Computed values

In8 S3 Se4 Te1, two-dimensional crystal by DFT-PBE (remark: doubtful: the cell and its end members may not have kept one structure) -> mixing enthalpy ΔH_mix with respect to In2SeS and In2SeTe in the same 2D structure -2.747 meV atom⁻¹